Simulation summary

[harmonic transition-state theory on optB88-vdW//rev-vdW-DF2] reaction Mo((CH3)3CN)2(N(CH3)2)2* → Mo((CH3)3CN)2(CH3NCH2)(N(CH3)2)* + H* on Mo(110) precovered with 14.3 Zn per nm², 1.75 nm² cell (remark: the same calculation in rev-vdW-DF2 missed its lab check on clean surfaces' barriers; may be too fast, as any rise to the separated fragments isn't counted): log10 kf(200 °C) in s⁻¹ = -0.2, log10 kf(300 °C) in s⁻¹ = 2.4, log10 kf(400 °C) in s⁻¹ = 4.2, log10 of the reactive sticking probability at 300 °C = -8.1
[harmonic transition-state theory on r2SCAN+rVV10//rev-vdW-DF2] reaction Ir(cod)(Cp)* → Ir(Cp)* + cod* on Ir(211), cod: 1,5-cyclooctadiene (remark: the same calculation in rev-vdW-DF2 missed its lab check on barriers; an adsorbate's ring lies on the surface, and has nearly left its metal; the barrier may be far too high, as the path may not begin at the reactant's lowest pose; only an estimate, as no saddle converged): log10 kf(200 °C) in s⁻¹ = -35.8, log10 kf(300 °C) in s⁻¹ = -26.8, log10 kf(400 °C) in s⁻¹ = -20.5
[harmonic transition-state theory on r2SCAN+rVV10//rev-vdW-DF2] the reaction CH3CH2OH* → CH3CH2O* + H* on Ru(0001) precovered with 1.9 (MeCp) per nm², 1.59 nm² cell (remark: the same calculation in rev-vdW-DF2 missed its lab check on clean surfaces' barriers): log10 kf(200 °C) in s⁻¹ = 9.1, log10 kf(300 °C) in s⁻¹ = 9.8, log10 kf(400 °C) in s⁻¹ = 10.3, 300 °C reverse rate constant per site at unit coverages, log10(k/s⁻¹) = 1.6
[harmonic transition-state theory on r2SCAN+rVV10//rev-vdW-DF2] reaction Ni(Cp)* → Ni* + (Cp)* on Al-terminated Ni2Al3(10-11) (remark: the same calculation in rev-vdW-DF2 missed its lab check on barriers; a much lower path may exist): log10 kf(200 °C) in s⁻¹ = -5.3, log10 kf(300 °C) in s⁻¹ = -2.4, log10 kf(400 °C) in s⁻¹ = -0.2, 300 °C reverse rate constant per site at unit coverages, log10(k/s⁻¹) = 7.8